Computed values

compound; space group; functional; result
Ca2Al2Ge3; C2/m; r²SCAN; "elastic modulus c44 43.0 GPa; elastic modulus c55 38.7 GPa; elastic modulus c66 28.4 GPa; elastic modulus c15 -10.3 GPa; elastic modulus c25 7.1 GPa; elastic modulus c35 -8.3 GPa"
Sr3Au2Si4; C2/m; r²SCAN; bulk elastic modulus 68 GPa
Ba4CuAu3; Pmm2; r²SCAN; "Ba 5p PDOS per atom integrated over occupied states 6.0; E_F-referenced center of mass of the occupied Ba 5p partial DOS -14.33 eV; Cu 3d PDOS per atom integrated over occupied states 9.9; E_F-referenced center of mass of the occupied Cu 3d partial DOS -2.71 eV; Au 5d PDOS per atom integrated over occupied states 9.8; E_F-referenced center of mass of the occupied Au 5d partial DOS -4.68 eV"
Mo3Al2Ge4; C2; r²SCAN; "distance between the nearest aluminum and germanium atoms 2.58 Å; distance between the nearest molybdenum and germanium atoms 2.59 Å"
C16H12BrNO5S; P-1; HSE; "theoretical min. direct gap 3.50 eV; theoretical E_g (with SOC) 3.50 eV"
Mg4Cu2Zn; R-3m; r²SCAN; "Cu 3d PDOS per atom integrated over occupied states 9.9; E_F-referenced center of mass of the occupied Cu 3d partial DOS -3.32 eV; Zn 3d PDOS per atom integrated over occupied states 10; E_F-referenced center of mass of the occupied Zn 3d partial DOS -7.71 eV"
La3Mg3Pd2Au; P-62m; r²SCAN; "La 5d PDOS at E_F (states/eV/La atom) 1.06; La 4f PDOS at E_F (states/eV/La atom) 0.13; Pd 4d PDOS at E_F (states/eV/Pd atom) 0.11; Au 5d PDOS at E_F (states/eV/Au atom) 0.056"
Zr5HgIn4; P4/mmm; r²SCAN; "mean Bader atomic volume of zirconium 18.1 Å^3; mean Bader atomic volume of mercury 25.6 Å^3; mean Bader atomic volume of indium 25.4 Å^3"